DFT results

## low-density amorphous InGaZnO4 (mass density 4.75 g/cm³) containing an H_i defect, structure 3, 168 atoms per cell, EF = EC, μ = ½E(H2)
HSE06 (relaxed in HSE06) results
remark: a learned potential made the glass; not checked against measurements
formation energy at the most stable site in charge state +1: -1.03 eV
E_form at the most stable site (q = -1, hydride only for q = -1): 0.02 eV

## vacant O site in amorphous Ga–Zn oxide (Ga:Zn = 1:5), structure 6, 150 atoms per cell, EF = EC, μ = ½E(O2)
HISS results
remark: a learned potential made the glass; not checked against measurements
formation energy at the most stable site in charge state 0: 3.11 eV